Calculations on the intermediate in the aqueous oxidation of the Si-As bond of SiH2(OH)-AsH2 (a cluster model of arsenic-doped silicon) by H2SO5 (3 further explicit waters, etchant at 1 mol/L, its parts already together, multistep oxidation; at this point: with the bond whole after the oxidant has split) with B3LYP-D4/C-PCM yield a d(Si–As) for the bond to the leaving group of 2.433 Å.

Calculations on the second transition state in the aqueous oxidation of the Si-As bond of SiF3-AsH2 (a cluster model of arsenic-doped silicon) by peracetic acid (3 further explicit waters, etchant at 1 mol/L, multistep oxidation; at this point: As-O forms, Si-As breaks, O-O breaks and H transfer) with B3LYP-D4/C-PCM yield a d(Si–As) for the bond to the leaving group of 2.469 Å and a magnitude of the imaginary wavenumber of 453 cm⁻¹.

Calculations on the second transition state in the aqueous oxidation of the Si-As bond of SiH2(OH)-AsH2 (a cluster model of arsenic-doped silicon) by H2O2 with F⁻ (3 further explicit waters, etchant at 1 mol/L, its parts already together, multistep oxidation; at this point: Si-As breaks) with B3LYP-D4/C-PCM yield a d(Si–As) for the bond to the leaving group of 3.104 Å and a magnitude of the imaginary wavenumber of 72 cm⁻¹.